Simulation summary

Within transition-state theory on r²SCAN+rVV10, the etch step *Al + *NH2 + HI(g) → *Al-I + NH3(g) (HI turning NH2 into NH3) on AlN(0001), with NH2 on three in four of the top Al atoms and NH3 on the rest (1.00 nm² cell) (remark: not checked against measurements; a higher saddle may lie on the way; the polar slab has an unscreened field; the products lie above the transition state; the saddle covers only a later part of the step; the saddle may be that of another motion) is found to have a log10 of the reaction rate per free site in s⁻¹ from the gas phase at 1 Torr and 25 °C of -0.5, a log10 of the reaction rate per free site in s⁻¹ from the gas phase at 1 Torr and 250 °C of 0.6, a log10 of the reaction rate per free site in s⁻¹ from the gas phase at 1 Torr and 600 °C of 1.2, a log10(k/s⁻¹) for barrier crossing from the start of the reaction path at 25 °C of 6.7 and a log10(k/s⁻¹) for barrier crossing from the start of the reaction path at 250 °C of 9.4.
The reaction SiH3CH3(g) → SiH2CH3* + H* (dissociative adsorption; SiH2CH3 goes to the C atom and H to the Si atom) at an atom of a step's edge and a top atom bonded to it (bare C and bare Si) on otherwise H-covered 4H-SiC(0001) with bilayer steps (2.62 nm² cell) was studied in transition-state theory on RPBE//r²SCAN+rVV10 (remark: r2SCAN+rVV10 missed its lab check on barriers), where its log10 of the reaction rate per free site in s⁻¹ from the gas at 1 Torr and 1100 °C equals 0.3, its log10 of the reaction rate per free site in s⁻¹ from the gas at 1 Torr and 1350 °C equals 0.6 and its log10 of the reaction rate per free site in s⁻¹ from the gas at 1 Torr and 1600 °C equals 0.8.
The reaction SiH4(g) + H* → SiH3* + H2(g) (exchange with a surface group; the molecule's Si atom gives one of its own H atoms to the leaving group, and takes the surface's) at a surface Si atom on hydrogen-terminated Si(001)-2×1 surface, in-plane strain −3.0% (positive = tensile) (2.22 nm² cell) was studied in transition-state theory on ωB97M-V//r²SCAN+rVV10 (remark: not checked against measurements), where its log10 of the reaction rate per free site in s⁻¹ from the gas at 1 Torr and 400 °C equals -11.8, its log10 of the reaction rate per free site in s⁻¹ from the gas at 1 Torr and 600 °C equals -7.7, its log10 of the reaction rate per free site in s⁻¹ from the gas at 1 Torr and 800 °C equals -5.1 and its log10 of the reaction rate per free site in s⁻¹ from the gas at 1 Torr and 1000 °C equals -3.3.
Within transition-state theory on RPBE//r²SCAN+rVV10, the reaction O-HfCl3* + N2H4 → O-HfCl2(NHNH2)* + HCl (co-reactant's ligand exchange; following O-H* + HfCl4 → O-HfCl3* + HCl; the grafted Hf is bonded to one O and one OH of the surface) on α-cristobalite SiO2(101) surface with a single-silanol density of 4.9 nm⁻² (1.63 nm² cell) (remark: r2SCAN+rVV10 missed its lab check on barriers; the products lie above the transition state; the saddle may be that of another motion) is found to have a log10 of the reaction rate per free site in s⁻¹ from the gas at 1 Torr and 300 °C of -1.8, a log10 of the reaction rate per free site in s⁻¹ from the gas at 1 Torr and 400 °C of -1.3, a log10[k(100 °C)/s⁻¹], starting from the adsorbed state of 0.4, a log10[k(200 °C)/s⁻¹], starting from the adsorbed state of 3.2, a log10[k(300 °C)/s⁻¹], starting from the adsorbed state of 5.1 and a log10[k(400 °C)/s⁻¹], starting from the adsorbed state of 6.4.
Within transition-state theory on rev-vdW-DF2//r²SCAN+rVV10, the reaction O-SiMe3* + NH3 → O-H* + SiMe3(NH2) (inhibitor's displacement; following O-H* + SiMe3(NMe2) → O-SiMe3* + HNMe2; the grafted Si is bonded to one O of the surface) on hydroxylated α-Al2O3 substrate, (0001) face, bridging OH site density 15.3 nm⁻² (1.37 nm² cell) (remark: not checked against measurements) is found to have a log10 of the reaction rate per free site in s⁻¹ from the gas at 1 Torr and 100 °C of -21.4, a log10 of the reaction rate per free site in s⁻¹ from the gas at 1 Torr and 200 °C of -16.5, a log10 of the reaction rate per free site in s⁻¹ from the gas at 1 Torr and 300 °C of -13.3, a log10 of the reaction rate per free site in s⁻¹ from the gas at 1 Torr and 400 °C of -11.1, a log10[k(100 °C)/s⁻¹], starting from the adsorbed state of -16.7 and a log10[k(200 °C)/s⁻¹], starting from the adsorbed state of -10.7.
The etch step (*Ge)(*GeH)(*Si)SiF + HF(g) → (*Ge)(*Si)SiF2 + *GeH2 (HF breaking the Si-Ge dimer bond) on Si0.5Ge0.5(100)-(2×1), with one H on each dimer atom (at a site where one Si atom starts bonded to F at 1.61, Si at 2.36, Ge at 2.39, Ge at 2.45 Å, 1.22 nm² cell) was studied in transition-state theory on ωB97M-V//r²SCAN+rVV10 (remark: r2SCAN+rVV10 missed its lab check on barriers; one random arrangement of the alloy), where its log10 of the reaction rate per free site (s⁻¹) from the gas at 1 Torr and 25 °C equals -15.7, its log10 of the reaction rate per free site (s⁻¹) from the gas at 1 Torr and 250 °C equals -7.6, its log10 of the reaction rate per free site (s⁻¹) from the gas at 1 Torr and 600 °C equals -3.2, its log10 of the kinetic constant in s⁻¹ for the adsorbed molecule passing over the barrier at 25 °C equals -11.9, its log10 of the kinetic constant in s⁻¹ for the adsorbed molecule passing over the barrier at 250 °C equals -1.4 and its log10 of the kinetic constant in s⁻¹ for the adsorbed molecule passing over the barrier at 600 °C equals 4.1.
The reaction SiH4(g) + Cl* → H* + SiH3Cl(g) (exchange with a surface group; the two bonds swap partners) at a surface Si atom on Si0.75Ge0.25(001)-2×1 with Cl surface coverage, in-plane lattice constant fixed to that of Si (ε = −1.0%) (2.36 nm² cell) was studied in transition-state theory on ωB97M-V//r²SCAN+rVV10 with a CCSD(T) cluster correction (remark: not checked against measurements; one random arrangement of the alloy), where its log10 of the reaction rate per free site in s⁻¹ from the gas at 1 Torr and 400 °C equals -9.3, its log10 of the reaction rate per free site in s⁻¹ from the gas at 1 Torr and 600 °C equals -6.4, its log10 of the reaction rate per free site in s⁻¹ from the gas at 1 Torr and 800 °C equals -4.6 and its log10 of the reaction rate per free site in s⁻¹ from the gas at 1 Torr and 1000 °C equals -3.3.
Within transition-state theory on HSE06-D3(BJ)//r²SCAN+rVV10, the reaction AsH3(g) → AsH2* + H* (dissociative adsorption) at the two atoms of one dimer (bare Ge and bare Ge) on clean Ge(001)-2×1, strained by −3.0% in its plane (2.41 nm² cell) (remark: r2SCAN+rVV10 missed its lab check on barriers) is found to have a log10 of the reaction rate per free site in s⁻¹ from the gas at 1 Torr and 300 °C of 3.2, a log10 of the reaction rate per free site in s⁻¹ from the gas at 1 Torr and 400 °C of 3.1, a log10 of the reaction rate per free site in s⁻¹ from the gas at 1 Torr and 500 °C of 3.0, a log10[k(300 °C)/s⁻¹], starting from the adsorbed state of 5.3, a log10[k(400 °C)/s⁻¹], starting from the adsorbed state of 6.4 and a log10[k(500 °C)/s⁻¹], starting from the adsorbed state of 7.2.
Within transition-state theory on ωB97M-V//r²SCAN+rVV10 with a CCSD(T) cluster correction, the reaction N-H* + SiH4 → N-SiH3* + H2 (first ligand exchange) on β-Si3N4(0001) with mixed NH2 (6.0 per nm²) and NH (6.0 per nm²) termination (1.50 nm² cell) (remark: r2SCAN+rVV10 missed its lab check on barriers) is found to have a log10 of the reaction rate per free site in s⁻¹ from the gas at 1 Torr and 100 °C of -16.0, a log10 of the reaction rate per free site in s⁻¹ from the gas at 1 Torr and 200 °C of -12.1, a log10 of the reaction rate per free site in s⁻¹ from the gas at 1 Torr and 300 °C of -9.6, a log10 of the reaction rate per free site in s⁻¹ from the gas at 1 Torr and 400 °C of -7.8, a log10[k(100 °C)/s⁻¹], starting from the adsorbed state of -9.5 and a log10[k(200 °C)/s⁻¹], starting from the adsorbed state of -5.1.
Within transition-state theory on rev-vdW-DF2//r²SCAN+rVV10, the reaction AsH3(g) → AsH2* + H* (dissociative adsorption; AsH2 goes to the Ga atom and H to the As atom) at two top atoms that surface each other across a trough (bare Ga and bare As) on clean GaAs (110) facet (1.35 nm² cell) (remark: r2SCAN+rVV10 missed its lab check on barriers) is found to have a log10 of the reaction rate per free site in s⁻¹ from the gas at 1 Torr and 400 °C of 2.8, a log10 of the reaction rate per free site in s⁻¹ from the gas at 1 Torr and 550 °C of 2.7, a log10 of the reaction rate per free site in s⁻¹ from the gas at 1 Torr and 700 °C of 2.7, a log10[k(400 °C)/s⁻¹], starting from the adsorbed state of 9.7, a log10[k(550 °C)/s⁻¹], starting from the adsorbed state of 10.2 and a log10[k(700 °C)/s⁻¹], starting from the adsorbed state of 10.5.